formula  space group  system  experimental value  theory  remark  result
PbSnI4  R-3m  substitutional tellurium on the iodine site (TeI) (next to 3 Pb), dopant: Te, 6.25%  -  PBE+D3(BJ)  doubtful: the moment doesn't fit the electron count, so bands are partly filled on this k-mesh  net spin moment of the cell 0.890 μB; largest spin moment on one atom 0.198 μB
CdI2-type CoO2  -  ultrathin sheet, thickness 1 layer  -  PBE+D3(BJ)  -  mean distance to the nearest neighbour 1.878 Å; height between the outermost atoms 1.889 Å; lattice constant a 2.812 Å
ordered HgTe0.5Se0.5  P-4m2  -  -  PET-OMAD-S (machine-learned potential)  -  elastic Debye temperature 131.5 K
CuAu  C2/m  (010) surface, 5.5 Å film  -  DFT-PBE  -  mean distance to the nearest neighbour 2.672 Å; distance between the film's outermost nuclei 3.985 Å; shortest distance between two atoms 2.647 Å
Fe9Co7  Pm-3m  substitutional zinc on the iron site (ZnFe) (next to 8 Fe), substituted fraction x = 1/18  -  SevenNet-0 (machine-learned potential)  -  substitution energy 0.21 eV
ordered CdBiS2I0.5Br0.5  Cm  -  -  DFT-PBEsol  -  formation energy -0.59 eV/atom
Pt3NiGe2Si2  Pm  -  -  DFT-PBE  -  lattice constant a 5.628 Å; lattice constant b 3.618 Å; lattice constant c 6.037 Å; density 11.42 g/cm³; mean distance to the nearest neighbour 2.424 Å; mean distance from Ni to its 10 nearest neighbours 2.648 Å
Zn2PI  -  neutral iodine-site vacancy (VI) in a sheet, pure-element reservoirs, 36-atom supercell  -  PBE+D3  doubtful: it includes the strain energy of another functional's geometry  formation energy 2.60 eV
ordered AlP0.6Sb0.4  R3m  neutral antimony-site vacancy (VSb) (site 1 of 2), calculated in a cell of 40 atoms  -  DFT-PBE  doubtful: the moment doesn't fit the electron count, so bands are partly filled on this k-mesh  net spin moment of the cell 0.778 μB; largest spin moment on one atom 0.051 μB
ordered Hf0.25Zr0.75  P63/mmc  -  -  DFT-PBE  -  density of states within about 0.2 eV of the Fermi level 0.916 states/eV per atom
Fe2CoNi3  C2  (100) surface, 4.1 Å film  -  DFT-PBE  -  mean distance to the nearest neighbour 2.400 Å; distance between the film's outermost nuclei 2.060 Å; shortest distance between two atoms 2.373 Å
NaBiS2  R-3m  -  -  PBE+D3(BJ)  doubtful: it includes the strain energy of another functional's geometry  formation energy -0.88 eV/atom
Li2PbGeS4  I-42m  -  band gap 2.41 eV (tetragonal)  AM05  -  calculated widest gap near the Fermi level 2.217 eV; calculated gap between filled and empty levels 2.217 eV
B3P2N  Cmc21  -  -  PET-OMat-S (machine-learned potential)  -  volume 9.6 Å³/atom
MoSeS  -  sheet  -  DFT-r2SCAN  doubtful  electron affinity 4.27 eV
InAl2PAs2 (1 0 0) surface  Imm2  8.2 Å thin film  -  PBE+D4  -  ionization potential 5.39 eV
ordered Sn0.5Ge0.25Si0.25O2  P-1  -  -  AM05  -  hole mass (harmonic mean over directions) 1.431 m_e
TiMoC  P3m1  (11-20) surface, 4.5 Å film  -  DFT-PBE  -  work function 3.54 eV
monoclinic GaAlO3 (1 0 0) surface  -  11.8 Å thin film  -  HSE06@PBE  -  ionization potential 8.52 eV
LiNiCdIn  F-43m  -  -  PET-OMat-S (machine-learned potential)  -  volume 16.2 Å³/atom
Ta2NbC3 (0 0 1) surface  Immm  9.4 Å thin film  -  DFT (LDA)  doubtful: it includes the strain energy of another functional's geometry  surface energy 3.98 J/m2
Co  Fm-3m  (311) surface, 10.4 Å film  Co (fcc, Fm-3m): work function 5 eV  DFT (LDA)  -  work function 4.84 eV
Sn2Si3Ge5  Cm  neutral Ge vacancy (site 2 of 3), 30-atom cell, from the pure elements  -  r²SCAN+rVV10  -  formation energy 2.39 eV
LaI3  R-3  -  LaI3 (Cmcm): formation enthalpy -668.9 kJ/mol (298 K)  PET-OMat-S+D3(BJ) (machine-learned potential)  -  formation energy -1.82 eV/atom
GeSiO4  C2221  (110) surface, 15.0 Å film  -  HSE06@PBE  -  ionization potential 9.68 eV
Li2TaNbO6  R3  neutral Li-on-Nb antisite, 40-atom cell  -  DFT-PBE  -  mean outward shift of the defect site's first shell of neighbours 0.134 Å; largest shift of a host atom 0.223 Å
ordered Mg0.25Cd0.25Zn0.5O (0 1 0) surface  Amm2  7.9 Å thin film  -  DFT-PBEsol  -  surface energy 2.44 J/m2
Ca2SiCO6  R32  -  -  DFT-PBE  -  static dielectric constant 8.4
TiPdSi2 (1 0 0) surface  Pmn21  3.9 Å thin film  -  optB88-vdW  -  density of states within about 0.2 eV of the Fermi level 0.826 states/eV per atom
Sn3S2Se4  R3  ultrathin sheet, thickness 1 layer  -  r²SCAN+D3(BJ)  doubtful  electron affinity 5.27 eV
CuCrO2  C2/m  Sc substituting for Cr, 1 in 8  -  DFT-r2SCAN  -  net spin moment of the cell 3 μB; largest spin moment on one atom 2.818 μB
ferroelectric LiNbO3  -  -  band gap 4.2 eV (trigonal, single crystal)  GW (G₀W₀@PBE)  -  calculated band gap 5.02 eV